We ran GGA-PBEsol on interstitial F at the Σ5 (210)[001] symmetric tilt grain boundary in L12 Al3Sc (one solute atom per 1.12 nm²) (remark: not checked against measurements) and found that its E_seg at the most stable site, relative to a bulk Al3Sc interstitial site (negative = bound) is -1.13 eV.